Q: What does r²SCAN+rVV10 give for the reaction O-Fe(iPr-amd)* + H2S → O-Fe(SH)* + HiPr-amd (co-reactant's ligand exchange; following O-H* + Fe(iPr-amd)2 → O-Fe(iPr-amd)* + HiPr-amd; the grafted Fe is bonded to one O and one OH of the surface; iPr-amd = N,N'-diisopropylacetamidinato) on hydroxylated α-cristobalite SiO2(101) with 4.9 single silanols per nm² (A = 1.63 nm² per surface cell) (remark: not checked against measurements)?
A: The adsorption energy before reaction (negative if bound) is -0.65 eV, the reaction energy (from the separated reactants to the separated products) is 0.27 eV, the reaction energy (from the separated reactants to the separated products, at the best site found) is 0.15 eV, the reaction energy (from the separated reactants to the adsorbed products, before desorption) is -1.61 eV and the desorption energy of the gaseous product is 1.88 eV.

Q: What does r²SCAN+rVV10 give for the reaction Si-H* + Si(NMe2)4 → Si-Si(NMe2)3* + HNMe2 (ligand exchange on a hydrogen-ended surface) on hydrogen-passivated Si(100)-2×1 surface with one H bonded to each dimer Si atom (in-plane supercell area of 1.18 nm²) (remark: not checked against measurements)?
A: The adsorption energy before reaction (negative if bound) is -0.61 eV, the reaction energy (from the separated reactants to the separated products) is 0.10 eV, the reaction energy (from the separated reactants to the adsorbed products, before desorption) is -0.31 eV and the desorption energy of the gaseous product is 0.41 eV.

Q: What does RPBE//r²SCAN+rVV10 give for the reaction Ga(C2H5)3(g) → Ga(C2H5)2* + C2H5* (dissociative adsorption) at the two atoms of one dimer (bare Ge and bare Ge) on otherwise hydrogen-terminated Ge(001) 2x1 surface (A = 2.56 nm² per surface cell) (remark: not checked against measurements)?
A: The adsorption energy before reaction (negative if bound) is 0.37 eV and the reaction energy (from the separated reactants to the product) is -1.01 eV.

Q: What does RPBE//r²SCAN+rVV10 give for the etch step (*N)2Si(OH)2 + H2O(g) → (*N)Si(OH)3 + *NH (H2O breaking the Si-N back bond; once the site has reacted with 1 H2O) on amorphous Si3N4 functionalized with NH2 (4.3/nm²) and NH (4.3/nm²) (site: Si, initial bonds: O 1.65 Å, O 1.66 Å, N 1.74 Å, N 1.74 Å, bond broken: 1.74 Å, cell area: 1.16 nm²) (remark: not checked against measurements; one patch of a glass that a learned potential made; one site of one small amorphous model; the surface is metastable, as it has a lower form)?
A: The adsorption energy before reaction (negative if bound) is -0.19 eV and the reaction energy (from the separated reactants to the product, at the best site found) is -1.17 eV.

Q: What does rev-vdW-DF2//r²SCAN+rVV10 give for the reaction AsH2C(CH3)3(g) → AsHC(CH3)3* + H* (dissociative adsorption; AsHC(CH3)3 goes to the In atom and H to the As atom) at two bonded surface atoms (bare In and bare As) on InAs(110) clean surface (A = 1.57 nm² per surface cell) (remark: not checked against measurements)?
A: The adsorption energy before reaction (negative if bound) is -0.76 eV and the reaction energy (from the separated reactants to the product) is -0.66 eV.

Task: estimate the r²SCAN+rVV10 result for the reaction GaH(g) + H* → GaH2* (insertion in a surface bond) at a surface N atom on hydrogen-covered AlN(000-1) (3/4 ML H, 1.00 nm² supercell) (remark: not checked against measurements).
Answer: adsorption energy before reaction (negative if bound) -1.57 eV and reaction energy (from the separated reactants to the product) -1.82 eV

Q: What does HSE06-D3(BJ)//r²SCAN+rVV10 give for the reaction O-InMe2* + OH → O-InMe(OH)* + Me (ligand's substitution by a radical; following O-H* + InMe3 → O-InMe2* + CH4; the grafted In is bonded to one O and one OH of the surface) on hydroxylated bixbyite In2O3(111), with 3.4 bridging OH per nm² (1.78 nm² cell) (remark: not checked against measurements; the surface has already gained unpaired spins)?
A: The adsorption energy before reaction (negative if bound) is -1.01 eV.